orthorhombic Zr2TaZn (space group Pmmm)
functional: r²SCAN
volume: 19 Å³/atom

orthorhombic Ni14PtGe (space group Amm2)
functional: r²SCAN + SOC
orbital moments (spins along a, Pt): 0.033 μB
orbital moments (spins along b, Pt): 0.055 μB

orthorhombic Mg8Au2Ga (space group Immm)
functional: r²SCAN
mean Bader basin volume (Mg): 7.5 Å³
mean Bader basin volume (Au): 53.2 Å³
mean Bader basin volume (Ga): 49.1 Å³

C20H16ClNO (space group P-1)
functional: r²SCAN+rVV10
mean Bader basin volume (C): 10.3 Å³
mean Bader basin volume (H): 5.9 Å³
mean Bader basin volume (O): 16.7 Å³
mean Bader basin volume (N): 12.3 Å³
mean Bader basin volume (Cl): 31.9 Å³

Ti3Fe2Ga (space group P4/mmm)
functional: r²SCAN
bulk modulus: 128 GPa

orthorhombic CaCu2Zn10 (space group Fmmm)
functional: r²SCAN
field gradient Vzz (Ca): -0.75 ×10²¹ V/m²
field gradient's asymmetry (Ca): 0.31
quadrupole coupling size (Ca): 0.743 MHz
highest NQR line (Ca): 0.158 MHz
field gradient Vzz (Cu): -1.94 ×10²¹ V/m²
field gradient's asymmetry (Cu): 0.13

tetragonal Ba3Mn2O5F2 (space group I4/mmm)
functional: HSE06
computed least direct gap: 1.66 eV

triclinic C8H6BrN (space group P-1)
functional: r²SCAN+rVV10
hole mass (at 5° from [11−1]): 2.1 m_e
hole mass (at 7° from [1−1−1]): 15 m_e
hole mass (at 2° from [101]): 44 m_e